[GGA-PBEsol] ordered Ge₀.₂₅Si₀.₇₅O₂ in C2/m, +0.75% equibiaxial strain in (100): distance from Si to its farthest first-shell neighbor = 1.846 Å, strain perpendicular to the (100) plane = -0.712 %
[GGA-PBE] PdNi7Ge4Si4 in Pm, +0.75% biaxial strain in the (001) plane: distance from Si to its farthest first-shell neighbor = 2.678 Å, strain perpendicular to the (001) plane = -0.803 %
[GGA-PBEsol] ordered Sn₀.₅Si₀.₅O₂ in P2₁, +2% equibiaxial strain in (001): distance from Si to its farthest first-shell neighbor = 1.641 Å, strain perpendicular to the (001) plane = -1.123 %
[GGA-PBEsol] ordered Si₀.₅Sn₀.₅ in Imm2: distance from Si to its farthest first-shell neighbor = 2.601 Å